BaCuSeF in P4/nmm, promethium at the copper position by r2SCAN with HSE06 band edges (remark: 4f levels left out) => (2+/+) defect level above the top of the valence band 1.53 eV, (2+/+) defect level below the bottom of the conduction band 1.02 eV, (+/0) defect level above the top of the valence band 1.64 eV, (+/0) defect level below the bottom of the conduction band 0.91 eV, (0/−) defect level above the top of the valence band 2.11 eV, (0/−) defect level below the bottom of the conduction band 0.44 eV
AgHg<sub>2</sub>AlTe<sub>4</sub> in I-42m, lanthanum at the mercury position by DD-RSH-CAM => (+/0) defect level above the top of the valence band 1.21 eV, (+/0) defect level below the bottom of the conduction band 0.00 eV
cubic BaZrO3 in Pm-3m, interstitial Zr by DD-RSH-CAM (remark: further charges may be stable) => (−/2−) defect level above the top of the valence band 5.57 eV, (−/2−) defect level below the bottom of the conduction band 0.25 eV
SrCa<sub>2</sub>O<sub>3</sub> in P-3m1, lanthanum at the strontium position by r2SCAN with HSE06 band edges => (+/0) defect level above the top of the valence band 4.97 eV, (+/0) defect level below the bottom of the conduction band 0.03 eV
NdOCl in P4/nmm, Cl vacancy by r2SCAN with HSE06 band edges (remark: further charges may be stable; 4f levels left out) => (+/0) defect level above the top of the valence band 4.67 eV, (+/0) defect level below the bottom of the conduction band 1.39 eV, (0/−) defect level above the top of the valence band 5.31 eV, (0/−) defect level below the bottom of the conduction band 0.75 eV
InGaZnO4 in P2/m, Mg on Zn's site next to a vacancy of Ga, an ordered alloy by r²SCAN (remark: the host may rearrange around Mg_Zn–v_Ga(0)) => (0/3−) defect level above the top of the valence band 0.68 eV
defect chalcopyrite zinc aluminum selenide, vacancy on the aluminum sublattice, 2b site (0, 0, 0.5) by r2SCAN with HSE06 band edges => (2−/3−) defect level above the top of the valence band 2.31 eV, (2−/3−) defect level below the bottom of the conduction band 0.99 eV
Cu<sub>2</sub>GaAlTe<sub>4</sub> in I-4, silicon at the gallium position by r2SCAN+rVV10 with HSE06 band edges => (+/0) defect level above the top of the valence band 1.12 eV, (+/0) defect level below the bottom of the conduction band 0.47 eV, (0/−) defect level above the top of the valence band 1.13 eV, (0/−) defect level below the bottom of the conduction band 0.45 eV
Cs<sub>3</sub>Y(PO<sub>4</sub>)<sub>2</sub> in P2<sub>1</sub>, yttrium-on-cesium antisite by HSE06 (remark: further charges may be stable) => (2+/+) defect level above the top of the valence band 4.92 eV, (2+/+) defect level below the bottom of the conduction band 1.34 eV, (+/0) defect level above the top of the valence band 5.42 eV, (+/0) defect level below the bottom of the conduction band 0.84 eV
Hf<sub>2</sub>ON<sub>2</sub> in I4/mmm, sulfur at the nitrogen position by r2SCAN with HSE06 band edges => (0/−) defect level above the top of the valence band 2.44 eV, (0/−) defect level below the bottom of the conduction band 0.58 eV
thoreaulite (SnTa<sub>2</sub>O<sub>6</sub>), vacancy on the tin sublattice by r2SCAN with HSE06 band edges (remark: further charges may be stable) => (−/2−) defect level above the top of the valence band 0.62 eV, (−/2−) defect level below the bottom of the conduction band 2.42 eV
BaGa<sub>2</sub>Se<sub>4</sub> in Cccm, erbium at the barium position by HSE06 (remark: 4f levels left out) => (+/0) defect level above the top of the valence band 2.75 eV, (+/0) defect level below the bottom of the conduction band 0.06 eV
4H-SiC in P63mc, Ga on Si's site next to a vacancy of Si by HSE06 (remark: Ga_Si–v_Si(+1) can rearrange into a lower defect; Ga_Si–v_Si(0) can rearrange into a lower defect; Ga_Si–v_Si can rearrange into a lower defect; at or just beyond a band edge in HSE06) => (+/0) defect level above the top of the valence band -0.09 eV, (+/0) defect level below the bottom of the conduction band 3.23 eV
α-quartz silica in P3<sub>2</sub>21, copper at an interstitial site paired with aluminum at the silicon position by PBE0 (remark: the host may rearrange around Al_Si–Cu_i(-2)) => (0/2−) defect level above the top of the valence band 7.19 eV
NASICON-type NaSn<sub>2</sub>(PO<sub>4</sub>)<sub>3</sub> in R-3c, antimony at the tin position by r2SCAN with HSE06 band edges => (+/−) defect level above the top of the valence band 3.41 eV, (+/−) defect level below the bottom of the conduction band 1.95 eV
orthorhombic dicalcium germanide, native calcium interstitial by r2SCAN with HSE06 band edges (remark: further charges may be stable) => (2+/+) defect level above the top of the valence band 0.71 eV, (2+/+) defect level below the bottom of the conduction band 0.03 eV, (+/0) defect level above the top of the valence band 0.73 eV, (+/0) defect level below the bottom of the conduction band 0.01 eV
wurtzite AlN in P63mc, vacancy of N next to interstitial H by r²SCAN => (0/−) defect level above the top of the valence band 4.14 eV, (−/2−) defect level above the top of the valence band 4.77 eV
rock salt lead telluride in Fm-3m, antimony at the tellurium position by r2SCAN+rVV10 with HSE06 band edges => (0/−) defect level above the top of the valence band 0.00 eV, (0/−) defect level below the bottom of the conduction band 1.15 eV
monoclinic strontium zinc tungstate, zinc-on-strontium antisite by HSE06 (remark: The perfect crystal gains by a distortion that a defect or a carrier set off in another calculation, so it is probably unstable at 0 K, and these numbers are for the undistorted form) => (2+/0) defect level above the top of the valence band 0.68 eV, (2+/0) defect level below the bottom of the conduction band 3.90 eV
tetragonal DyPS4 in I41/acd, S self-interstitial by DD-RSH-CAM (remark: 4f levels left out) => (2+/0) defect level above the top of the valence band 1.17 eV, (2+/0) defect level below the bottom of the conduction band 2.53 eV, (0/2−) defect level above the top of the valence band 2.84 eV, (0/2−) defect level below the bottom of the conduction band 0.86 eV
Cd<sub>3</sub>BeTe<sub>4</sub> in P-43m, native cadmium interstitial by DD-RSH-CAM (remark: further charges may be stable) => (2+/0) defect level above the top of the valence band 1.31 eV, (2+/0) defect level below the bottom of the conduction band 1.14 eV
IrSbAs in P2<sub>1</sub>/c, germanium at the arsenic position by r2SCAN with HSE06 band edges => (0/−) defect level above the top of the valence band 0.01 eV, (0/−) defect level below the bottom of the conduction band 1.27 eV
CsAgO in I4/mmm, vacancy on the silver sublattice by r2SCAN+rVV10 with HSE06 band edges => (0/−) defect level above the top of the valence band 1.16 eV, (0/−) defect level below the bottom of the conduction band 1.58 eV
Ge<sub>2</sub>ON<sub>2</sub> in Cmc2<sub>1</sub>, carbon at the nitrogen position by HSE06 (remark: further charges may be stable) => (0/−) defect level above the top of the valence band 2.53 eV, (0/−) defect level below the bottom of the conduction band 1.90 eV